Crystal, Space group, System, Functional, Remark, Isotropic hyperfine interaction with the ²⁹Si nucleus [MHz], Anisotropic HF interaction constant b for ²⁹Si (defined by A∥ = a + 2b) [MHz]
4H-SiC, P63mc, "Be on Si's site next to vanadium (V, which isn't a vacancy) on Si's site, 4H polytype, charge 0, spin 1/2, on the hexagonal site of Si and the quasi-cubic site of Si, about C1 symmetry, nucleus: Si with 4 C at 1.86 to 1.90 Å, 1.86 Å from the atom with the most spin, the 2nd highest in isotropic coupling's size of 3 such", PBEsol on HSE06 geometries, the isotropic part lacks core polarization, 16.1, 0.25
diamond cubic Si, Fd-3m, "Au on Si's site next to interstitial vanadium (V, which isn't a vacancy), charge 0, spin 1, about C3v symmetry, nucleus: Si with 4 Si at 2.32 to 2.42 Å and 1 V at 2.51 Å, 2.51 Å from the atom with the most spin, mean of 3 alike", r2SCAN on HSE06 geometries, the isotropic part lacks core polarization, 30.6, 1.90